Computed values

We ran rev-vdW-DF2 on ScCl3 on Al/Sc-terminated Al3Sc(111) in the presence of preadsorbed hydrogen (10.3 × 10¹⁴ atoms/cm²) (in-plane cell area 1.16 nm²) and found that its adsorbate-induced work function change is 0.76 eV and its upper end of the adsorbate's harmonic vibrational spectrum is 321 cm⁻¹.